Simulation summary

C20H10O18Sm2 (P-1) | r2SCAN+rVV10 (remark: 4f levels left out) | calculated band gap 2.8 eV